First-principles data

crystal, symmetry, functional, perceptual lightness L*, CIE a*, "CIELAB b* (+ yellow, − blue)", C*_ab
Ti3CuZn2, No. 123, r2SCAN, 75, 2, -2, 3
Pt3Ga2Sb, No. 63, r2SCAN, 78, 4, 1, 4
Zr4NbRu5, P4/mmm, r2SCAN, 77, 0.00, 0.00, 0.00
Zr6ZnAs2, No. 189, r2SCAN, 78, 2, 7, 7